## α-cristobalite SiO₂(101) with 4.9 Q³ silanols/nm², C atom (in C4H13N2Zr; bonded to 3 H and N; C-N 1.44 Å) of the adsorbed product of the step O-Zr(NMe2)3* → O-ZrH(NMe2)2* + MeN=CH2 (earlier: Zr(NMe2)4 binds at O-H and loses NMe2 as HNMe2), areal coverage of 0.61 per square nanometer
r2SCAN ΔSCF on r2SCAN+rVV10 geometries results
remark: not checked against measurements; the product may have lower forms
core-level C 1s binding-energy shift (relative to C bonded to 3 H and N in gaseous Zr(NMe2)4, a mean over 8 such atoms): 0.55 eV
initial-state part of the C 1s shift (relative to C bonded to 3 H and N in gaseous Zr(NMe2)4, a mean over 8 such atoms): 1.07 eV
final-state (screening) part of the C 1s shift (relative to C bonded to 3 H and N in gaseous Zr(NMe2)4, a mean over 8 such atoms): -0.52 eV

## amorphous HfO₂ bearing 6.7 OH groups per square nanometer, C atom (bonded to 3 H and N; one of 6 alike) of intact adsorbed HfCp(NMe2)3, areal coverage of 0.84 per square nanometer
PBEsol ΔSCF on r2SCAN+rVV10 geometries results
remark: not checked against measurements; one small patch, and a learned potential made the glass; at best metastable, as a reacted form is lower; a bond of the surface opens
core-level C 1s binding-energy shift (relative to C bonded to 3 H and N in gaseous HfCp(NMe2)3): -0.59 eV

## bare monoclinic ZrO2(-111), C atom (in C3H9Si; bonded to 3 H and Si; one of 3 alike) of reacted SiMe3(NHSiMe3) (split into C3H9Si (on O) and C3H10NSi (on Zr)), coverage 0.75 per nm²
HSE06 ΔSCF on r2SCAN+rVV10 geometries results
remark: not checked against measurements; other products may be lower
core-level C 1s binding-energy shift (relative to C bonded to 3 H and Si in gaseous SiMe3(NHSiMe3)): -0.21 eV